DFT results

PBE0-1/3 predicts that In8AsP3Sb4 (#5) has a calculated energy gap of 1.7 eV. HSE06 predicts that WMoNb2Se10 (#115) has a calculated energy gap of 0.0 eV. TPSS predicts that Zr4Sr4O11 (#38) has a calculated energy gap of 0.2 eV. OFR2 predicts that TiMn2ZnO6 (#146) has a calculated energy gap of 0.6 eV. HSE06 predicts that ordered AlP0.5As0.5 (#31) (+2.4% strain along [010], no Poisson relaxation) has a calculated energy gap of 2.2 eV. TM predicts that In2CuAuO2Se2 (#115) has a calculated energy gap of 0.0 eV. MS0 predicts that Rh3Ca2P (#166) has a calculated energy gap of 0.0 eV. HSE06 predicts that Pb3STeSe (#12) has a calculated energy gap of 0.9 eV. GW (G0W0@PBE) gives Ga2CdZnCu2S6 (#1) (biaxial ε∥ = -1.2%, (001) plane) a calculated energy gap of 1.1 eV. r2SCAN+D3(BJ) predicts that MoWTaS6 (#8) (+2% biaxial strain in (001), no Poisson relaxation) has a calculated energy gap of 0.0 eV. HSE06 gives Sn2MgPbSeS3 (#8) (with the lattice vectors of PbCdSn2SeS3) a calculated energy gap of 0.9 eV. r2SCAN predicts that GeSe2 (#122) (biaxial ε∥ = -0.5%, (110) plane) has a calculated energy gap of 2.0 eV. In experiments on unstrained GeSe2 (amorphous, glass), the optical gap is 2.24 eV (approximate).